MS0 predicts that Pd8SeS (P-4) (remark: doubtful: it includes the strain energy of another functional's geometry) has an energy of mixing ΔE_mix (reference states: Pd4Se and Pd4S, both in space group P-421c) of 1.762 meV/atom.